Q: What does PBEsol give for a neutral missing C atom (next to 3 Si and 1 Sn) in SnSi6C2Ge5 (P1) (28-atom cell)?
A: The electronic DOS in a window of about ±0.4 eV centered on the Fermi energy is 0.222 states/eV per atom.